Computed values

- COS adsorbed on amorphous SiO2 with 4.1 OH per nm², coverage 0.69 per nm², intact: rev-vdW-DF2//r²SCAN+rVV10 (remark: the same calculation in r2SCAN+rVV10 missed its lab check; one small patch, and a learned potential made the glass; the surface is metastable, as it has a lower form) adsorption energy (negative if bound) -0.44 eV
- EtOH adsorbed on bare Si(100), with buckled dimers (p(2×2)), adsorbed without dissociation, 0.85/nm²: RPA@PBEsol//r²SCAN+rVV10 (remark: the same calculation in CCSD(T)-corrected RPA+rSE missed its lab check) adsorption energy (negative if bound) -1.11 eV